DFT results

Task: estimate the HSE result for Ca₂PtBi₃ in R32 (remark: doubtful: the cell and its end members may not have kept one structure).
Answer: energy of mixing from CaBi and PtBi in the P63/mmc structure 103.7 meV/atom